Computed values

Al3In4Sb7 (space group Imm2), neutral V_In center (site 1 of 2), 28-atom cell, from the pure elements; HSE (remark: doubtful: it includes the strain energy of another functional's geometry); formation energy E_f: 3.5 eV
Sc3NbPd12 (space group P4/mmm), neutral Pd-on-Sc antisite (site 1 of 2), 32-atom cell, from the pure elements; PET-OMat-S (machine-learned potential); formation energy E_f: 3.3 eV